Within GGA-PBEsol, γ-CuTi-type AgTi is found to have a DOS within ~0.2 eV of E_F of 0.470 states/eV per atom. trigonal SnSi7 (space group P3m1) (ε = +3.6% along [0001], all other strain components zero) was studied in GFN1-xTB (tight binding), where its DOS within ~0.2 eV of E_F equals 0.154 states/eV per atom, its E_strain equals 14.14 meV/atom and its σ (uniaxial, tension positive) equals 5.044 GPa. Within GGA-PBE, tetragonal ZnCd2Se3 (space group I4/mmm) (remark: doubtful) is found to have a DOS within ~0.2 eV of E_F of 0.213 states/eV per atom. orthorhombic MoTiSi2 (space group Pmm2) was studied in TPSS, where its DOS within ~0.2 eV of E_F equals 0.459 states/eV per atom and its mean Fermi speed equals 5.238 10⁵ m/s. Within r²SCAN, cubic Fe2Hf (space group Fd-3m) (treated as non-magnetic) is found to have a DOS within ~0.2 eV of E_F of 1.534 states/eV per atom. rhombohedral Al2Zr5C3 (space group R-3m) (-1.6% strain applied along the [0001] axis) was studied in GGA-PBEsol, where its DOS within ~0.2 eV of E_F equals 0.288 states/eV per atom, its E_strain equals 3.066 meV/atom and its σ (uniaxial, tension positive) equals -3.710 GPa. Within r²SCAN, rhombohedral CuAl (space group R-3m) (+1% isotropic strain within the (10-10) plane) is found to have a DOS within ~0.2 eV of E_F of 0.295 states/eV per atom. GeSiCSn (space group Pmm2) (at 20 GPa) was studied in RPBE, where its DOS within ~0.2 eV of E_F equals 0.218 states/eV per atom and its mean Fermi speed equals 9.355 10⁵ m/s. Within GGA-PBE, trigonal NiAuSb2 (space group P-3m1) is found to have a DOS within ~0.2 eV of E_F of 0.437 states/eV per atom and a mean Fermi speed of 6.768 10⁵ m/s. Within LDA, orthorhombic NiPtMn2 (space group Pmmm) (remark: doubtful) is found to have a DOS within ~0.2 eV of E_F of 1.335 states/eV per atom and a mean Fermi speed of 2.159 10⁵ m/s. tetragonal moly disilicide was studied in GGA-PBE, where its DOS within ~0.2 eV of E_F equals 0.086 states/eV per atom. Within LDA (VWN), rhombohedral Pd6GeBi (space group R-3m) is found to have a DOS within ~0.2 eV of E_F of 0.590 states/eV per atom. Au3In2Bi (space group C2/m) was studied in GGA-PBEsol, where its DOS within ~0.2 eV of E_F equals 0.377 states/eV per atom. Mn6SnBi (space group P-6m2) (-3% biaxial strain in the (11-20) plane) was studied in GGA-PBE (remark: doubtful), where its DOS within ~0.2 eV of E_F equals 0.806 states/eV per atom and its spin polarization near the Fermi level equals 10.81 %. monoclinic IrPd2PtSi4 (space group Pm) was studied in GGA-PBE, where its DOS within ~0.2 eV of E_F equals 0.226 states/eV per atom. Within r²SCAN, monoclinic tungsten diphosphide (space group C2/m) is found to have a DOS within ~0.2 eV of E_F of 0.245 states/eV per atom. Within SCAN, SbNbS4 (space group P3m1) (on the lattice of SbVS4) is found to have a DOS within ~0.2 eV of E_F of 0.574 states/eV per atom. Within GGA-PBEsol, monoclinic SnSi4C2Ge3 (space group Cm) is found to have a DOS within ~0.2 eV of E_F of 0.067 states/eV per atom. Within optB88-vdW, rhombohedral Ti2Hf2C3N (space group R3m) (at a pressure of 3 GPa) is found to have a DOS within ~0.2 eV of E_F of 0.179 states/eV per atom. orthorhombic Zr2Sr2P3Cl3 (space group Amm2) was studied in SCAN (remark: doubtful), where its DOS within ~0.2 eV of E_F equals 0.064 states/eV per atom. L10 ZnNi was studied in GGA-PBEsol, where its DOS within ~0.2 eV of E_F equals 0.310 states/eV per atom and its mean Fermi speed equals 7.108 10⁵ m/s. Within GGA-PBE, cubic NiTlCs2F6 (space group Fm-3m) is found to have a DOS within ~0.2 eV of E_F of 0.280 states/eV per atom, a spin polarization near the Fermi level of 99.40 % and a maximum atom-resolved spin moment of 0.956 μ_B. LiPtCd2 (space group Fm-3m) (on the lattice of LiPtIn2) was studied in GGA-PBEsol, where its DOS within ~0.2 eV of E_F equals 0.325 states/eV per atom, its mean Fermi speed equals 10.34 10⁵ m/s, its isotropic shear modulus μ (Hill approximation) equals 25.50 GPa, its VRH Young's modulus equals 69.55 GPa, its second-order elastic constant C11 equals 93.45 GPa and its second-order elastic constant C12 equals 80.71 GPa. Within GGA-PBEsol, orthorhombic Pt2LaGeAs (space group Pmm2) is found to have a DOS within ~0.2 eV of E_F of 0.518 states/eV per atom. CoAgSi2 (space group Pmc21) was studied in revPBE, where its DOS within ~0.2 eV of E_F equals 0.370 states/eV per atom. RuCoSi2 (space group P4/mmm) (at 6 GPa) was studied in r²SCAN, where its DOS within ~0.2 eV of E_F equals 0.411 states/eV per atom. Within GGA-PBEsol, La2PdSi6 (space group Amm2) is found to have a DOS within ~0.2 eV of E_F of 0.356 states/eV per atom. tetragonal Ga2Zn2Ca (space group P4/nmm) (using the BaZn2Ga2 cell parameters) was studied in GGA-PBE, where its DOS within ~0.2 eV of E_F equals 0.395 states/eV per atom. Within LDA, monoclinic AlAg3Co2 (space group P2/m) (using the Co2Ag3Cu cell parameters) is found to have a DOS within ~0.2 eV of E_F of 1.023 states/eV per atom, a spin polarization near the Fermi level of -65.90 % and a maximum atom-resolved spin moment of 1.312 μ_B. Within GGA-PBEsol, tetragonal WAs (space group I4_1md) is found to have a DOS within ~0.2 eV of E_F of 0.628 states/eV per atom and a mean Fermi speed of 4.110 10⁵ m/s. orthorhombic W3NbC2N2 (space group Pmm2) (ε_biax = +2% in the (001) plane, all other strains zero) was studied in r²SCAN, where its DOS within ~0.2 eV of E_F equals 0.234 states/eV per atom and its average in-plane stress (tensile positive) equals 17.67 GPa. Within r²SCAN, AlB2-type scandium diboride (space group P6/mmm) is found to have a DOS within ~0.2 eV of E_F of 0.281 states/eV per atom and a mean Fermi speed of 6.315 10⁵ m/s.